First-principles data

We ran transition-state theory on HSE06-D3(BJ)//r2SCAN+rVV10 on the reaction Si(OH)(OtBu)3 → C12H27O4Si* + H* (by O-H scission; Si(OH)(OtBu)3 = tris(tert-butoxy)(hydroxy)silane) at a full inhibitor layer of (dimethylamino)trimethylsilane (bound by SiMe3(NMe2) + H* → SiC3H9* + C2H7N; 2.8 per nm²), less one molecule per cell, on amorphous SiO2 with 4.1 OH/nm² (in-plane cell area 1.45 nm², pressure of the gas 10 Pa) (remark: not checked against measurements; one patch of a glass that a learned potential made; the slab has a lower form; with estimated vibrations) and found that its log10 of the net rate per site in s⁻¹, ignoring competing reactions (150 °C) is -13.5, its log10 of the net rate per site in s⁻¹, ignoring competing reactions (250 °C) is -11.6 and its log10 of the net rate per site in s⁻¹, ignoring competing reactions (350 °C) is -10.5. When the reaction Ru(acac)2(CO)2 → C12H13O6Ru* + H* (by C-H scission, with the H going to the surface's N; Ru(acac)2(CO)2 = bis(acetylacetonato)dicarbonylruthenium) on bare TiN(100) slab (A = 1.78 nm² per cell) is calculated with RPBE//r2SCAN+rVV10 (remark: r2SCAN+rVV10 missed its lab check on barriers), the transition-state energy (relative to the separated reactants) is 1.50 eV. When the reaction Ta(NtBu)(NMe2)3 → Ta(NtBu)(NMe2)2* + NMe2* (Ta(NtBu)(NMe2)3 = (tert-butylimido)tris(dimethylamido)tantalum) at a full inhibitor layer of butanethiol (bound by BuSH → C4H9S* + ½ H2; 5.7 per nm²) on bare Ru(0001) (1.57 nm² cell, gas at 10 Pa) is calculated with transition-state theory on r2SCAN+rVV10 (remark: not checked against measurements; a surface atom is drawn up, over an unknown barrier; from a constrained structure, not a true saddle; with estimated vibrations), the log10 of the prefactor of the reaction from the adsorbed state in s⁻¹ (250 °C) is 9.3 and the log10 of the rate constant of the reaction from the adsorbed state in s⁻¹ (250 °C) is -59.3. When the reaction [C7H7N]H* + Hf(NMe2)4 → [C7H7N]Hf(NMe2)3* + HNMe2 (Hf(NMe2)4 = tetrakis(dimethylamido)hafnium) at a full inhibitor layer of p-toluidine (bound by toluidine + OH* → C7H8N* + H2O; 4.2 per nm²), less one molecule per cell, on amorphous HfO2 with 6.7 OH/nm² (A = 1.19 nm² per cell) is calculated with HSE06-D3(BJ)//r2SCAN+rVV10 (remark: not checked against measurements; an unconfirmed saddle; one patch of a glass that a learned potential made; other bonds change too), the transition-state energy (relative to the separated reactants) is 1.37 eV and the activation barrier (from the adsorbed state) is 2.28 eV.